First-principles data

Crystal; Space group; Method; States at the Fermi level [per eV per atom]
NiRu2Rh2; C2/c; r2SCAN; 1.13
Sr2Ir4SnGe3; No. 115; r2SCAN; 0.42
Pr3Tl5; No. 63; r2SCAN; 0.54
Sr6RhAu2; No. 14; r2SCAN; 0.54
Nb4RhPt3; No. 123; r2SCAN; 0.66
MnRh6Pd; No. 123; r2SCAN; 1.45
LaNi2Al10; No. 63; r2SCAN; 0.49
Sc3Rh2Zn; No. 123; r2SCAN; 0.41